NiAs-type platinum monobismuthide, (10$\bar{1}$0) surface, 15.1 Å film by SevenNet-0 (machine-learned potential) => surface formation energy 0.5 J m⁻²
hexagonal C2 Si1 Ta1 [P6$_{3}$mc], (11$\bar{2}$0) surface, 6.4 Å film by PBE => surface formation energy 1.8 J m⁻²
monoclinic Al2 Co1 Ni1 [P2$_{1}$], (100) surface, 13.7 Å film by r²SCAN => surface formation energy 2.0 J m⁻²
orthorhombic As1 Nb2 P1 [Imm2], (010) surface, 5.1 Å film by r²SCAN (remark: doubtful: it includes the strain energy of another functional's geometry) => surface formation energy 2.7 J m⁻²
fcc lanthanum metal [Fm$\bar{3}$m], (311) surface, 10.8 Å film by PBEsol => surface formation energy 1.0 J m⁻²
zinc-blende tantalum(IV) carbide, (110) surface, 3.4 Å film by revPBE (remark: doubtful: it includes the strain energy of another functional's geometry) => surface formation energy 2.2 J m⁻²; vs measured: TaC (phase not stated): mean surface energy 1.29 J/m² (1373 K)
rhombohedral Al1 Bi1 In1 Sb1 [R3m], (11$\bar{2}$0) surface, 4.6 Å film by PBE+D3(BJ) => surface formation energy 0.5 J m⁻²
PbSn4Se5 [I4/mmm], (100) surface, 8.6 Å film by r²SCAN (remark: doubtful: it includes the strain energy of another functional's geometry) => surface formation energy 0.2 J m⁻²
monoclinic Mg1 O3 Sn2 [P2$_{1}$/m], (010) surface, 4.0 Å film by PET-OMat-S+D3(BJ) (machine-learned potential) => surface formation energy 0.8 J m⁻²
trigonal In1 N2 Sc1 [P3m1], (11$\bar{2}$0) surface, 7.1 Å film by LDA => surface formation energy 1.7 J m⁻²
hexagonal As1 Ni2 P1 [P$\bar{6}$m2], (11$\bar{2}$0) surface, 5.2 Å film by LDA => surface formation energy 1.5 J m⁻²
Ta2CuAl [Pmmm], (110) surface, 9.3 Å film by PBE => surface formation energy 2.1 J m⁻²
rhombohedral Co3 Ta1 [R$\bar{3}$m], (0001) surface, 16.4 Å film by r²SCAN (remark: doubtful: it includes the strain energy of another functional's geometry) => surface formation energy 2.2 J m⁻²
CoFe [R-3m], (11-20) surface, 7.4 Å film by MACE-MPA-0 (machine-learned potential) => surface formation energy 2.4 J m⁻²
Heusler Ni$_{2}$MnSn, (110) surface, 4.2 Å film by PBE (remark: doubtful: it includes the strain energy of another functional's geometry) => surface formation energy 1.4 J m⁻²
B2 RuAl [Pm-3m], (110) surface, 12.5 Å film by LDA => surface formation energy 2.6 J m⁻²